When Sr2Au4Al3Sn (space group #115) is calculated with r2SCAN meta-GGA, the field gradient Vzz (Sr) is 2.22 ×10²¹ V/m², the field gradient's asymmetry (Sr) is 0.49, the quadrupole coupling size (Sr) is 16.4 MHz, the highest NQR line (Sr) is 2.67 MHz, the field gradient Vzz (Sn) is -8.59 ×10²¹ V/m² and the field gradient's asymmetry (Sn) is 0.00.
We ran r2SCAN meta-GGA on Sc3Pd2Al3Si (space group P-62m) and found that its electrons per atom (filled shells, Sc 3d) is 1.8, its band centre from the Fermi level (filled shells, Sc 3d) is -2.35 eV, its electrons per atom (filled shells, Pd 4d) is 9.3, its band centre from the Fermi level (filled shells, Pd 4d) is -3.93 eV, its electrons per atom (filled shells, Al 3p) is 2.3 and its band centre from the Fermi level (filled shells, Al 3p) is -3.40 eV.
When Li2ZnCoF6 (space group #146) is calculated with HSE06 hybrid DFT, the theoretical band gap is 5.2 eV.
When BiZnF6 (space group #148) is calculated with r2SCAN meta-GGA, the absorption of a small sphere in water (400 to 700 nm) is 12 μm²/μm³ and the absorption of a small sphere in water (700 to 1350 nm) is 4.4 μm²/μm³.